Simulation summary

formula  case  functional  remark  HOMO energy relative to the polar Pca2_1 film, anion-aligned [eV]  CBO with respect to the polar Pca21 film, aligned at the anions [eV]
orthorhombic antipolar HfO₂ (space group No. 61, Pbca) containing gadolinium on 12.5% of its cation sites and charge-balancing oxygen vacancies on 3.12% of its O sites  in-plane lattice fixed to the polar phase's (111) plane at 0% biaxial strain, most stable orientation of this phase, one Hf₂₈Gd₄O₆₂ special quasirandom structure  HSE06 on r2SCAN+rVV10 geometries  not checked against measurements; 4f levels left out  -0.06  0.00
vacancy-compensated Ba-doped ZrO₂ (monoclinic, P21/c) with 6.25% Ba on cation sites and 3.12% vacancies on O sites  in-plane lattice fixed to the polar phase's (001) plane at +2% biaxial strain, most stable orientation of this phase, one Zr₃₀Ba₂O₆₂ special quasirandom structure  HSE06 on r2SCAN+rVV10 geometries  not checked against measurements  0.06  0.17
vacancy-compensated Y-doped Hf₀.₅Zr₀.₅O₂ (monoclinic, P21/c) with 12.5% Y on cation sites and 3.12% vacancies on O sites  in-plane lattice fixed to the polar phase's (001) plane at 0% biaxial strain, most stable orientation of this phase, one Hf₁₄Zr₁₄Y₄O₆₂ special quasirandom structure  HSE06 on r2SCAN+rVV10 geometries  not checked against measurements  -0.06  -0.20
tetragonal (P42/nmc) Hf0.5Zr0.5O2  clamped to the polar phase's (101) plane at 0% biaxial strain, in its own lowest orientation, one quasi-random Hf16Zr16O64 cell  HSE06 on r2SCAN+rVV10 geometries  not checked against measurements  -0.19  0.06
tetragonal P42/nmc Hf₀.₅Zr₀.₅O₂ with Gd substituting 12.5% of the cation sites and charge-compensating vacancies on 3.12% of the O sites  in-plane lattice fixed to the polar phase's (001) plane at 0% biaxial strain, most stable orientation of this phase, one Hf₁₄Zr₁₄Gd₄O₆₂ special quasirandom structure  HSE06 on r2SCAN+rVV10 geometries  not checked against measurements; the tetragonal cell is distorted, and is tetragonal only on average; 4f levels left out  0.02  0.20